Simulation summary

- GdPt3B (space group P4mm): r2SCAN mean atomic volume 16.0 A^3/atom